Computed values

| Compound | Space group | Method | Result |
|---|---|---|---|
| URbSeS | No. 160 | r2SCAN+rVV10 | volume magnetization μ0M 0.29 T; spin polarization at the Fermi level 100 % |
| ZnAg2Y8 | No. 12 | r2SCAN | ρλ along the worst axis 42.4 ×10⁻¹⁶ Ω m²; degree of spin polarization of the current 4 % |
| C11H17NO3 | No. 1 | r2SCAN+rVV10 | stiffness matrix element C24 1.6 GPa; stiffness matrix element C25 -0.5 GPa; stiffness matrix element C26 0.6 GPa; stiffness matrix element C34 -1.4 GPa; stiffness matrix element C35 4.7 GPa; stiffness matrix element C36 -4.0 GPa |
| PuCe3Na3S8 | No. 166 | HSE06 | computed minimum direct energy gap 1.33 eV |
| In2NiZr | No. 63 | r2SCAN | Fermi-level DOS projected onto Zr 4d orbitals (per eV per Zr atom) 0.91; Fermi-level DOS projected onto Ni 3d orbitals (per eV per Ni atom) 0.40; Fermi-level DOS projected onto In 5s orbitals (per eV per In atom) 0.024; Fermi-level DOS projected onto In 5p orbitals (per eV per In atom) 0.15 |
| Sn2LiNa3O6 | No. 12 | r2SCAN | formation energy per atom -2.0 eV atom⁻¹ |
| Sc3CBi | No. 221 | r2SCAN | real part of the dielectric function at 633 nm 2.1; imaginary part of the dielectric function at 633 nm 9.4 |
| Sn2CoSr | No. 63 | r2SCAN | mean Bader effective charge QB of Sr 1.34 e; mean Bader effective charge QB of Co -0.53 e; mean Bader effective charge QB of Sn -0.40 e |
| Zn6PdLa | No. 123 | r2SCAN | imaginary part of the interband dielectric function at 3 eV 7.5; imaginary part of the interband dielectric function at 5 eV 5.8 |
| Ga4Ni5Ba2 | No. 69 | r2SCAN | Vzz(Ba) -11.4 ×10²¹ V/m²; asymmetry parameter η of the Ba EFG tensor 0.98; Ba quadrupolar coupling magnitude 65.2 MHz; maximum barium nuclear quadrupole resonance (NQR) frequency 37.4 MHz; Vzz(Ga) -6.97 ×10²¹ V/m²; asymmetry parameter η of the Ga EFG tensor 0.33 |
| CsC3N3Se3 | C2/c | r2SCAN+SOC | SOC-induced valence-band spin splitting 0.00 meV; valence-band spin-splitting strength αv 0.00 eV Å; energy separation of the spin-split conduction bands 0.00 meV; spin-splitting strength α in the conduction band 0.00 eV Å |
| MgPd5Ga2 | I4/mmm | r2SCAN | D(EF) 0.20 per eV per atom |
| CsH2PO4 | No. 14 | r2SCAN+SOC | SOC-induced valence-band spin splitting 0.00 meV; valence-band spin-splitting strength αv 0.00 eV Å; energy separation of the spin-split conduction bands 0.00 meV; spin-splitting strength α in the conduction band 0.00 eV Å |
| Au4Ag4Ca3 | No. 71 | r2SCAN | minimum Ag–Au interatomic distance 2.72 Å; minimum Ca–Au interatomic distance 3.14 Å |
| CuNiHf4P2 | No. 6 | r2SCAN | P 3p orbital occupancy per atom 3.8; occupied P 3p band center relative to the Fermi level -4.64 eV |
| Rb3K3CdBr8 | R-3m | r2SCAN+rVV10 | Vzz(Rb) -2.82 ×10²¹ V/m²; asymmetry parameter η of the Rb EFG tensor 0.94; Rb quadrupolar coupling magnitude 9.12 MHz; maximum rubidium nuclear quadrupole resonance (NQR) frequency 5.19 MHz; Vzz(K) 1.09 ×10²¹ V/m²; asymmetry parameter η of the K EFG tensor 0.55 |
| NaLu(SO4)2 | P21/m | r2SCAN | effective mass of holes in the a direction 1.8 m_e; hole effective mass perpendicular to the ab plane 37 m_e |
| GaPd12Y3 | No. 123 | r2SCAN | V/N 17 Å³ per atom |
| Ga3Cu2Ca3 | No. 63 | r2SCAN | imaginary part of the interband dielectric function at 3 eV 7.0; imaginary part of the interband dielectric function at 5 eV 4.6 |
| Zn2PdLa | No. 63 | r2SCAN | minimum Pd–Zn interatomic distance 2.67 Å; minimum La–Pd interatomic distance 2.81 Å |
| RuY3Ca | No. 11 | r2SCAN | Fermi-level DOS projected onto Ca 3d orbitals (per eV per Ca atom) 0.72; Fermi-level DOS projected onto Y 4d orbitals (per eV per Y atom) 1.01; Fermi-level DOS projected onto Ru 4d orbitals (per eV per Ru atom) 0.36 |
| Hg2MgCs2Te4 | No. 12 | r2SCAN+rVV10 | energy above hull (E_hull) 39 meV atom⁻¹; E_coh per atom 2.44 eV atom⁻¹; theoretical density 6.17 g/cm3; energy of formation including the spin-orbit interaction -0.793 eV atom⁻¹ |
| RhNiMg2 | No. 123 | r2SCAN | Ni 3d orbital occupancy per atom 9.1; occupied Ni 3d band center relative to the Fermi level -1.19 eV; Rh 4d orbital occupancy per atom 8.9; occupied Rh 4d band center relative to the Fermi level -1.97 eV |
| GaPt2SrSi | No. 129 | r2SCAN | Si 3p orbital occupancy per atom 3.0; occupied Si 3p band center relative to the Fermi level -4.10 eV |
| Sc5YS6 | No. 12 | r2SCAN | ρλ along the worst axis 11.0 ×10⁻¹⁶ Ω m² |
| YScAg6 | C2/m | r2SCAN | ħω_p (intraband, unscreened) 4.66 eV; smallest principal value of unscreened ħω_p 3.68 eV; lowest plasmon excitation energy 10.02 eV; Q_LSP (−ε′/ε″) at 633 nm 0.32; total solar absorptance of an opaque surface 39 %; daylight transmittance of a 10 nm film 41 % |
| CrTaSi2 | No. 55 | r2SCAN | Fermi-level DOS projected onto Ta 5d orbitals (per eV per Ta atom) 0.72; Fermi-level DOS projected onto Cr 3d orbitals (per eV per Cr atom) 1.10; Fermi-level DOS projected onto Si 3p orbitals (per eV per Si atom) 0.11 |
| MAX-phase GaZr2C | - | r2SCAN | Zr 4d orbital occupancy per atom 2.9; occupied Zr 4d band center relative to the Fermi level -2.35 eV; Ga 4s orbital occupancy per atom 1.3; occupied Ga 4s band center relative to the Fermi level -5.62 eV; Ga 4p orbital occupancy per atom 2.2; occupied Ga 4p band center relative to the Fermi level -1.74 eV |
| Sc8AsSe4S3 | No. 166 | r2SCAN | ρλ along the worst axis 27.6 ×10⁻¹⁶ Ω m² |
| BiYSrBaO6 | No. 216 | HSE06 | computed band gap Eg 4.0 eV |
| Cu5Rh6Sb | No. 65 | r2SCAN | minimum Rh–Cu interatomic distance 2.53 Å; minimum Rh–Sb interatomic distance 2.60 Å |
| AlY2Ge6 | No. 12 | r2SCAN | D(EF) 0.26 per eV per atom |